Relaxed structures from a DFT study of BCl3 adsorbed on bare zinc-blende ZnS(110)

They can include metastable forms and reference structures, such as a clean host or a free molecule. Learned potentials proposed many of the starting structures, and made any amorphous part.

A slab (BCl3S30Zn30), relaxed in r2SCAN+rVV10 with the first 24 atoms held:
64
Lattice="11.3905 0 0 0 10.7391 0 0 0 29" pbc="T T F"
S 1.899 3.935 5
S 5.695 3.935 5.001
S 9.492 3.935 5
S 1.899 9.304 5
S 5.695 9.304 5.001
S 9.492 9.304 5
Zn 0 5.002 5.55
Zn 3.797 5.002 5.551
Zn 7.594 5.002 5.551
Zn 0 10.371 5.551
Zn 3.797 10.371 5.551
Zn 7.594 10.371 5.551
S 0 1.351 7.039
S 3.797 1.351 7.039
S 7.594 1.351 7.039
Zn 1.899 2.704 6.959
Zn 5.695 2.704 6.959
Zn 9.492 2.704 6.959
S 0 6.721 7.039
S 3.797 6.72 7.039
S 7.594 6.72 7.039
Zn 1.899 8.074 6.959
Zn 5.695 8.073 6.959
Zn 9.492 8.074 6.959
Zn 0.024 0.016 8.939
Zn 7.571 0.016 8.939
S 1.904 3.988 8.936
S 5.691 3.988 8.936
S 9.493 3.988 8.929
Zn 0.01 5.336 8.92
Zn 7.585 5.336 8.92
Zn 3.798 5.362 8.939
S 1.911 9.387 8.936
S 5.685 9.387 8.936
S 9.493 9.411 8.908
Zn 3.798 0.036 8.955
Zn 9.493 7.95 10.707
S 3.798 1.412 10.843
S 0.02 6.7 10.78
S 3.798 6.717 10.828
S 7.576 6.699 10.78
S 7.602 1.346 10.854
S 11.384 1.347 10.853
Zn 9.493 2.75 10.934
Zn 1.901 8.063 10.889
Zn 5.694 8.062 10.889
Zn 1.872 2.768 10.964
Zn 5.724 2.768 10.965
Zn 0.119 10.386 12.326
Zn 3.798 10.421 12.288
Zn 7.477 10.386 12.326
Zn 3.798 5.024 12.372
Zn 7.659 5.207 12.552
Zn 11.327 5.207 12.552
S 9.494 9.279 12.689
S 9.493 3.925 12.869
S 1.863 4.018 12.891
S 5.732 4.018 12.892
S 1.951 9.281 12.876
S 5.646 9.28 12.876
Cl 7.957 7.038 14.32
Cl 11.031 7.035 14.318
B 9.495 8.115 14.308
Cl 9.498 9.199 15.746

A slab (BCl3S30Zn30), relaxed in r2SCAN+rVV10 with the first 24 atoms held:
64
Lattice="11.3905 0 0 0 10.7391 0 0 0 29" pbc="T T F"
S 1.899 3.935 5
S 5.695 3.935 5.001
S 9.492 3.935 5
S 1.899 9.304 5
S 5.695 9.304 5.001
S 9.492 9.304 5
Zn 0 5.002 5.55
Zn 3.797 5.002 5.551
Zn 7.594 5.002 5.551
Zn 0 10.371 5.551
Zn 3.797 10.371 5.551
Zn 7.594 10.371 5.551
S 0 1.351 7.039
S 3.797 1.351 7.039
S 7.594 1.351 7.039
Zn 1.899 2.704 6.959
Zn 5.695 2.704 6.959
Zn 9.492 2.704 6.959
S 0 6.721 7.039
S 3.797 6.72 7.039
S 7.594 6.72 7.039
Zn 1.899 8.074 6.959
Zn 5.695 8.073 6.959
Zn 9.492 8.074 6.959
S 1.9 4.009 8.931
S 5.694 4.009 8.931
S 9.492 4.011 8.921
Zn 0.001 5.373 8.939
Zn 3.797 5.373 8.935
Zn 7.592 5.372 8.939
S 1.901 9.367 8.935
S 5.692 9.367 8.935
S 9.492 9.37 8.933
Zn 0.003 10.728 8.924
Zn 3.797 10.738 8.934
Zn 7.59 10.728 8.924
S 0.011 1.357 10.802
S 3.796 1.355 10.826
S 7.581 1.357 10.802
S 3.796 6.72 10.835
S 7.599 6.715 10.838
S 11.384 6.715 10.838
Zn 1.9 2.718 10.905
Zn 5.692 2.718 10.906
Zn 9.491 2.687 10.864
Zn 1.892 8.067 10.909
Zn 5.701 8.067 10.909
Zn 9.492 8.077 10.914
Zn 3.796 4.999 12.322
Zn 0.01 10.392 12.295
Zn 3.796 10.373 12.308
Zn 7.583 10.392 12.295
Zn 7.601 5.031 12.379
Zn 11.382 5.031 12.378
S 9.492 3.883 12.827
S 9.492 9.353 12.846
S 1.898 3.933 12.87
S 5.695 3.933 12.871
S 1.895 9.309 12.865
S 5.698 9.309 12.865
Cl 7.972 6.639 14.782
Cl 11.005 6.637 14.788
B 9.487 5.971 15.365
Cl 9.484 4.745 16.581
